{"formula": "zinc-blende GaSb", "sg": "F-43m", "case": "vacancy of Ga, in its lowest form at each charge", "xc": "hybrid DFT (HSE06)", "remark": "not checked against measurements", "isotropic elastic dipole in charge state -3 with the Fermi level at the VBM (positive for lattice expansion) [eV]": -6.9}
{"formula": "zinc-blende BAs", "case": "copper replacing boron, in its lowest form at each charge", "xc": "hybrid DFT (HSE06)", "remark": "not checked against measurements", "isotropic elastic dipole in charge state -2 with the Fermi level at the VBM (positive for lattice expansion) [eV]": 10.5}
{"formula": "zinc-blende InP", "case": "iron replacing indium, in its lowest form at each charge", "xc": "DFT (r2SCAN)", "elastic dipole P at charge 0, with P_ij = P δ_ij (positive for expansion of the host) [eV]": -5.8}
{"formula": "zinc-blende GaAs", "sg": "F-43m", "case": "Zr on Ga's site, in its lowest form at each charge", "xc": "DD-r2SCAN", "isotropic elastic dipole in charge state +1 with the Fermi level at the VBM (positive for lattice expansion) [eV]": 6.9}
{"formula": "zinc-blende CdTe", "case": "zinc replacing cadmium, in its lowest form at each charge", "xc": "hybrid DFT (HSE06)", "remark": "not checked against measurements", "elastic dipole P at charge 0, with P_ij = P δ_ij (positive for expansion of the host) [eV]": -3.4}